Calculated properties

Compound; Space group; Case; Functional; Remark; Result
GaRbAsH; No. 156; -; PBEsol; doubtful; hole mass (harmonic mean over directions) 0.142 m_e
PdTiTe4; No. 164; -; OFR2; -; energy of formation -0.54 eV/atom
HfPt2Te6; R-3; -; vdW-DF3-opt2; doubtful: it relaxed to a cell whose proportions differ from the given one's by over 8%; theoretical band gap 0.00 eV
Al3GaN4; No. 215; under 20 GPa pressure; r²SCAN; -; volume 9.8 Å³/atom
IrRuBaGe2; No. 119; -; PBEsol; -; phonon-limited resistivity at 300 K 21.5 μΩ cm
CdScKF6; No. 149; -; PET-MAD-S 1.6 (machine-learned potential); -; "elastic constant C44 17.45 GPa; Poisson's ratio (Hill average) 0.314; longitudinal speed of sound in a polycrystal 4.144 km/s; transverse speed of sound in a polycrystal 2.157 km/s; elastic Debye temperature 277.4 K"
Ag2BaSrSb2; P-4m2; -; SevenNet-l3i5 (machine-learned potential); -; lowest optical phonon at the zone centre (negative if imaginary) -34.95 cm⁻¹
GePTe3; No. 148; -; r²SCAN+D3(BJ); doubtful: it relaxed to a cell whose proportions differ from the given one's by over 8%; volume 32.1 Å³/atom
Zn2HgBeS4; No. 121; -; PET-OMat-S (machine-learned potential); -; "elastic constant C44 45.12 GPa; Poisson's ratio (Hill average) 0.289; longitudinal speed of sound in a polycrystal 4.830 km/s; transverse speed of sound in a polycrystal 2.631 km/s; elastic Debye temperature 322.4 K"
Cs2LaKI6; No. 146; -; GW (G₀W₀@r²SCAN); -; theoretical smallest direct gap 5.909 eV
La4S4TeSe; No. 12; -; SG4; -; volume 33.4 Å³/atom
NiAs-type MgTe; No. 194; -; r²SCAN+D3(BJ)-ATM; without LO-TO splitting; top optical phonon 313 cm-1
MgSe2; I4/mcm; -; HSE06; -; volume 20.7 Å³/atom
ZnNi4As3; No. 187; -; HSE06; -; density of states within about 0.2 eV of the Fermi level 0.455 states/eV per atom
Ba2AlTaO6; P4/mmm; -; HISS; doubtful; mean electron mass 0.44 m_e
Rb2K2NaF5; No. 12; -; r²SCAN; doubtful; hole mass (harmonic mean over directions) 3.206 m_e
In2O3; No. 60; +0.75% axial strain in the [010] direction; CHGNet 0.3.0 (machine-learned potential); -; "energy relative to the unstrained cell 0.307 meV/atom; uniaxial stress, positive in tension 1.037 GPa"
CaSrSi4; No. 119; -; r²SCAN+SOC; -; energy of formation -0.40 eV/atom
IrNiCu; I4mm; on the lattice of CoNiCu; HISS; -; "density of states within about 0.2 eV of the Fermi level 0.583 states/eV per atom; mean Fermi velocity 4.450 10⁵ m/s"
AlAg6In; No. 123; -; PBEsol; -; energy of formation -0.07 eV/atom
VAlO4; No. 216; (001) plane strained biaxially by -2%; HSE06; -; lowest optical phonon at the zone centre (negative if imaginary) -64.87 cm⁻¹
Al5As4Sb; No. 82; -0.8% axial strain in the [001] direction; r²SCAN; -; mean transverse strain 0.261 %
MgCdSSe; Pmm2; -; WC; doubtful: it includes the strain energy of another functional's geometry; energy of formation -0.96 eV/atom
CdSn4SeTe4; No. 160; -; PBEsol; "doubtful: differences from other cells or methods may come from unequal k-meshes, smearings or other settings; without LO-TO splitting"; top optical phonon 135 cm-1
Y2BaO4; No. 227; -; r²SCAN+D3(BJ)-ATM; -; volume 17.5 Å³/atom
Cr3Ta4; No. 139; -; PBEsol; -; "density 14.07 g/cm³; mean distance to the nearest neighbour 2.646 Å; lattice constant a 3.083 Å; lattice constant c 21.85 Å; mean distance from the Cr site to its 8 nearest neighbours 2.656 Å"
Pb3SnSe4; R-3m; -2% biaxial strain in the (0001) plane; r²SCAN; doubtful: the gap is so narrow that the bands may be crossed or inverted; theoretical smallest direct gap 0.247 eV
Sn2ZnHgP4; No. 82; -; HSE06; -; "theoretical smallest direct gap 1.053 eV; hole mass (harmonic mean over directions) 0.154 m_e"
Zn2Sn2AsBi2Sb; P1; -; HISS; -; energy of mixing from Zn2Sn2AsSb3 and Zn2Sn2AsBi3 in the C2 structure -0.239 meV/atom
V2ZrHfGe2; No. 107; -; r²SCAN; -; volume 16.7 Å³/atom
Zn3Zr; No. 221; -; PBEsol; -; theoretical band gap 0.00 eV
Ti3Rh; No. 221; -; PET-OMat-S (machine-learned potential); without LO-TO splitting; top optical phonon 292 cm-1